First-principles data

According to r2SCAN+rVV10, PdTeS (space group P3m1) has an absorption of a small sphere in water (400 to 700 nm) of 12 μm²/μm³ and an absorption of a small sphere in water (700 to 1350 nm) of 3.2 μm²/μm³.

According to r²SCAN, Hf3Ge2P (space group Immm) has an absorption of a small sphere in water (400 to 700 nm) of 11 μm²/μm³ and an absorption of a small sphere in water (700 to 1350 nm) of 6.8 μm²/μm³.

At the r2SCAN+rVV10 level, La2Te (space group I4/mmm) shows an absorption of a small sphere in water (400 to 700 nm) of 32 μm²/μm³ and an absorption of a small sphere in water (700 to 1350 nm) of 5.4 μm²/μm³.

At the r²SCAN level, Ba3Cu11 (space group Immm) shows an absorption of a small sphere in water (400 to 700 nm) of 24 μm²/μm³ and an absorption of a small sphere in water (700 to 1350 nm) of 5.5 μm²/μm³.

According to r²SCAN, KCu2Se2 (space group I4/mmm) has an absorption of a small sphere in water (400 to 700 nm) of 6.8 μm²/μm³ and an absorption of a small sphere in water (700 to 1350 nm) of 19 μm²/μm³.

At the r²SCAN level, Sc6Ge2AsTe3 (space group C2/m) shows an absorption of a small sphere in water (400 to 700 nm) of 14 μm²/μm³ and an absorption of a small sphere in water (700 to 1350 nm) of 4.3 μm²/μm³.

According to r²SCAN, HfRuPt2 (space group P4/mmm) has an absorption of a small sphere in water (400 to 700 nm) of 9.0 μm²/μm³ and an absorption of a small sphere in water (700 to 1350 nm) of 4.8 μm²/μm³.

At the r²SCAN level, ZrPtAu (space group I4mm) shows an absorption of a small sphere in water (400 to 700 nm) of 8.9 μm²/μm³ and an absorption of a small sphere in water (700 to 1350 nm) of 4.8 μm²/μm³.

According to r²SCAN, ZrAuSb2 (space group Amm2) has an absorption of a small sphere in water (400 to 700 nm) of 16 μm²/μm³ and an absorption of a small sphere in water (700 to 1350 nm) of 5.8 μm²/μm³.

According to r²SCAN, Rh5Ir2Zn (space group I4/mmm) has an absorption of a small sphere in water (400 to 700 nm) of 8.0 μm²/μm³ and an absorption of a small sphere in water (700 to 1350 nm) of 1.7 μm²/μm³.

At the r²SCAN level, BaCa2MgAg4 (space group R-3m) shows an absorption of a small sphere in water (400 to 700 nm) of 43 μm²/μm³ and an absorption of a small sphere in water (700 to 1350 nm) of 4.6 μm²/μm³.

According to r²SCAN, Au4In2Sn (space group R-3m) has an absorption of a small sphere in water (400 to 700 nm) of 9.7 μm²/μm³ and an absorption of a small sphere in water (700 to 1350 nm) of 1.8 μm²/μm³.

According to r²SCAN, Sc3Pd5Zn (space group P63/mcm) has an absorption of a small sphere in water (400 to 700 nm) of 19 μm²/μm³ and an absorption of a small sphere in water (700 to 1350 nm) of 6.6 μm²/μm³.

At the r²SCAN level, V2MoAu (space group P4/nmm) shows an absorption of a small sphere in water (400 to 700 nm) of 10 μm²/μm³ and an absorption of a small sphere in water (700 to 1350 nm) of 2.7 μm²/μm³.

At the r²SCAN level, Ta3Ni4 (space group I4/mmm) shows an absorption of a small sphere in water (400 to 700 nm) of 8.2 μm²/μm³ and an absorption of a small sphere in water (700 to 1350 nm) of 4.3 μm²/μm³.

At the r²SCAN level, Ni3ZnSi2 (space group P6/mmm) shows an absorption of a small sphere in water (400 to 700 nm) of 21 μm²/μm³ and an absorption of a small sphere in water (700 to 1350 nm) of 4.0 μm²/μm³.